At the PET-OMAD-S (machine-learned potential) level, a neutral boron interstitial defect in pyrite-type silicon diphosphide (supercell of 24 atoms, under phosphorus-rich conditions) shows a defect formation energy of 1.22 eV.
According to PET-MAD-S 1.6 (machine-learned potential), the neutral silver vacancy (next to 8 Ag and 5 Cu) in Ag₂Cu₂Al intermetallic (I4mm) (25-atom supercell, elemental reference states) has a defect formation energy of 1.08 eV.
At the PW91 level, a neutral nitrogen interstitial defect in zirconium tungsten aluminum carbide ZrWAlC (P-6m2) (32-atom supercell, elemental reference states) (remark: doubtful: it includes the strain energy of another functional's geometry) shows a defect formation energy of -1.12 eV.
According to SCAN, the neutral titanium vacancy in titanium platinum selenide TiPtSe₄ (P-3m1) (24-atom supercell, elemental reference states) (remark: doubtful: it includes the strain energy of another functional's geometry) has a defect formation energy of 5.62 eV.